Computed values

Within r²SCAN ΔSCF on r²SCAN+rVV10 geometries, a surface O atom (bonded to 3 Ti; 2.4 Å below the surface's top heavy atom; one of 6 alike) of clean anatase TiO2(101) surface is found to have an O 1s binding energy (referenced to the vacuum level, calibrated to one measured line) of 536.18 eV, an O 1s binding energy shift relative to the substrate peak of 0.60 eV, an initial-state term of ΔE_B(O 1s) relative to the substrate line of 0.36 eV and a ΔBE_final(O 1s) vs. substrate peak of 0.24 eV.
The (O_i + Ge_Ga) complex in monoclinic Ga2O3 (charge state -1, at the Ga site coordinated by 4 O at 1.84–1.87 Å) was studied in DFT-r2SCAN, where its net atomic charge from Bader analysis for one Ga atom 3.9 Å from the center of the defect equals 1.91 e, its net atomic charge from Bader analysis for one O atom 4.2 Å from the center of the defect equals -1.30 e, its net atomic charge from Bader analysis for one O atom 4.7 Å from the center of the defect equals -1.30 e and its net atomic charge from Bader analysis for one Ga atom 4.7 Å from the center of the defect equals 2.00 e.
Within DFT-r2SCAN, an O atom (bonded to 1 In, 1 Ga and 2 Zn; 3.07 Å from the defect) at an O vacancy holding one H (charge -1; as H on metal; the missing O was bonded to 2 In, 1 Ga and 1 Zn; nearest metals Zn at 1.9 Å, Ga at 2.0 Å, In at 2.6 Å, In at 2.8 Å and Ga at 3.2 Å) in low-density amorphous InGaZnO4 (5.53 g/cm³) (remark: such values missed their lab check; a learned potential made the glass; metals trap two of the electrons, and in HSE06 such forms are almost never as stable as charge +1) is found to have a ¹⁷O quadrupolar coupling constant C_Q of -1.42 MHz and an electric field gradient asymmetry parameter of 0.83.
Ru(Me-amd)2(CO)2 adsorbed on Ru(0001) (Me-amd: N,N'-dimethylacetamidinate) was studied in detailed balance with unit sticking on optB88-vdW//rev-vdW-DF2 (remark: the same calculation in rev-vdW-DF2 missed its lab check on binding energies), where its log10 k_des (s⁻¹) at 200 °C equals -13.4, its log10 k_des (s⁻¹) at 300 °C equals -7.0 and its log10 k_des (s⁻¹) at 400 °C equals -2.4.
O* on Al-terminated γ-TiAl(110) was studied in rev-vdW-DF2, where its net QTAIM charge on the adsorbate equals -1.62 e, its work function change upon adsorption at one adsorbate per 1.37 nm² equals -0.06 eV and its ω_max of the adsorbate (harmonic) equals 405 cm^-1.
Within binary-encounter-Bethe (BEB) theory on Hartree-Fock orbitals with an ωB97M-V threshold, gaseous FeH(CO)3 (name: tricarbonylhydridoiron) (remark: not checked against measurements; Hartree-Fock's electronic state may differ from DFT's) is found to have a maximum total electron-impact ionization cross section of 10.6 Å² and an electron energy at the peak of the ionisation cross section of 100 eV.
Within DFT-r2SCAN, Be on C's site in 4H-SiC (P63mc) (on the 2a site with 4 Si neighbours at a mean 1.89 Å) is found to have a beryllium Bader net charge at a total defect charge of +4 of 1.54 e, a beryllium Bader net charge at a total defect charge of +3 of 1.51 e, a beryllium Bader net charge at a total defect charge of 0 of 1.34 e, a beryllium Bader net charge at a total defect charge of -1 of 1.35 e and a beryllium Bader net charge at a total defect charge of -2 of 1.38 e.
Within DD-r²SCAN, an Y_Hf center in HfO4Si (I41/amd, tetragonal) (lowest-energy structure taken separately for each charge) (remark: the supercell may bias an open shell's anisotropy; not checked against measurements) is found to have a rate of change of formation energy with (001) in-plane biaxial tensile strain at charge 0 of -172 meV/%, a strain derivative of the defect formation energy for uniaxial stress along [100] (tensile strain positive), charge state 0, minimum over defect orientations of -87 meV/% and a strain derivative of the defect formation energy for uniaxial stress along [100] (tensile strain positive), charge state 0, maximum over defect orientations of -76 meV/%.
Within r²SCAN+rVV10 on rescaled r²SCAN geometries, F trapped at a vacancy of Al in ScAl (Pm-3m) (F next to 1 Al and 4 Sc) (remark: not checked against measurements) is found to have a binding energy of interstitial fluorine to the vacancy excluding ZPE (positive for attraction) of 1.38 eV and a F–vacancy binding energy (relative to interstitial F, positive for attraction, with r2SCAN ZPE correction) of 1.37 eV.
Within B3LYP-D4/C-PCM, the first transition state in the aqueous cleavage of the B-O bond of [B(OH)3-OSiH3]⁻ (a cluster model of borosilicate glass) by water (3 further explicit waters, in pure water, dissociative path; at this point: B-O breaks) is found to have a B–O distance to the leaving group of 2.043 Å and an imaginary frequency (absolute value) of 261 cm^-1.
H at the coincidence interface of Mo(110) with Si-terminated 3C-SiC(111) (one solute atom per 0.84 nm², matched at 6:5 surface cells, rotated by 19.5°, SiC strained by 2.3% and 0.2%) was studied in DFT-r2SCAN (remark: not checked against measurements; an idealized interface, with no sites tried inside the SiC; includes a transfer of charge that parted faces wouldn't have), where its interstitial-solute segregation energy to the SiC fracture surface from bulk molybdenum (negative for favorable segregation) equals -2.14 eV.
Within DFT-HSE06, the arsenic dangling bond with two Ga back-bond neighbors near the interface between Al2O3 and As-terminated GaAs(001) (0.7 Å into the GaAs from interface 1, the upper As-terminated (001) face of GaAs against Al2O3, total charge +1, reaction: As-H + H in a bond of the channel → bare As + H2) (remark: one path at one site in one model; the bonds that change differ from those named; an end point may not be fully relaxed; the path dips below its start; the reactants have a lower arrangement; not checked against measurements) is found to have an initial-state energy relative to an isolated neutral dangling bond, gas-phase H2 and a hole at the valence-band maximum of GaAs of -0.09 eV.
4H-SiC (P63mc) doped with tin to 1.3×10²¹ cm⁻³ (2.78% of the carbon sites) (periodic neutral impurity centers of 3m symmetry, hexagonal site with a first shell of 4 Si, pristine r2SCAN lattice vectors, non-SOC calculation) was studied in DFT-r2SCAN (remark: not checked against measurements; another form is close in energy, and other methods may prefer it; the valence band edge is ill-defined), where its energy of the lowest VBM-derived level in the doped crystal relative to the undoped VBM equals -0.215 eV, its lowest-sublevel spectral weight of the split valence band edge E_v equals 76 %, its E_v(doped) − E_v(undoped) for the second-lowest sublevel of the split edge equals 1.353 eV and its Bloch spectral weight of the second level of the split VBM in order of increasing energy equals 18 %.
Within LAK on r²SCAN geometries, a Zn atom (with a share of the trapped electrons; neighbours O at 1.93, 1.95 and 2.13 Å; nearest metal In at 2.64 Å; 1.68 Å from the defect) at an O vacancy (charge 0; the missing O was bonded to 3 In and 1 Zn; nearest metals Zn at 1.7 Å, In at 2.1 Å, In at 2.1 Å, In at 2.6 Å and In at 3.5 Å) in a-In–Ga–Zn–O with cation ratio In:Ga:Zn = 2:1:1 (remark: such values missed their lab check; a learned potential made the glass) is found to have a ⁶⁷Zn NMR quadrupolar coupling parameter C_Q of 19.3 MHz and an electric field gradient asymmetry parameter of 0.18.
CO adsorbed on Si-terminated Mo5Si3(110) was studied in RPBE//rev-vdW-DF2 (remark: the same calculation in rev-vdW-DF2 missed its lab check), where its adsorption energy, with more negative values meaning stronger binding equals -1.22 eV and its E_form (ref. CH4(g), H2O(g), H2(g)) equals 1.50 eV.
the reaction SiH3N(CH3)2* → N(CH3)2* + SiH3* on Si-terminated tetragonal MoSi2(112) precovered with 12.1 O per nm² (cell cross-section 1.24 nm^2) was studied in harmonic transition-state theory on optB88-vdW//rev-vdW-DF2 (remark: the same calculation in rev-vdW-DF2 missed its lab check on clean surfaces' barriers; the surface itself rearranges; the layer has a lower arrangement that the search missed; may include a further rebuilding of the surface; may be too fast, as any rise to the separated fragments isn't counted), where its log10 of the forward rate constant in s⁻¹ at 200 °C equals -0.6, its log10 of the forward rate constant in s⁻¹ at 300 °C equals 1.7 and its log10 of the forward rate constant in s⁻¹ at 400 °C equals 3.3.